PET-OMat-S (machine-learned potential) run on Hg3Se2Te2Zn (R3m, rhombohedral), on the lattice of Cd3ZnSe2Te2 finished: C44 = 12.57 GPa, VRH Poisson's ratio = 0.347, polycrystalline longitudinal sound velocity = 2.937 km/s, speed of sound (shear waves, polycrystal) = 1.422 km/s, Debye temperature ΘD from the average sound velocity = 150.8 K
GLLB-SC run on Ge2SeTe (Pmn2_1, orthorhombic), +2.4% biaxial strain in the (010) plane finished: CBM effective mass = 0.26 mₑ
HSE run on Co8MoNb2Ta (P3m1, trigonal), at 5 GPa (remark: doubtful) finished: volume per atom = 13.0 Å3/atom
r2SCAN-L run on Hf3Si4Ta4Ti (Amm2, orthorhombic), -2% biaxial strain in the (001) plane finished: density of states N(E) averaged over approximately EF ± 0.4 eV = 0.527 states/eV per atom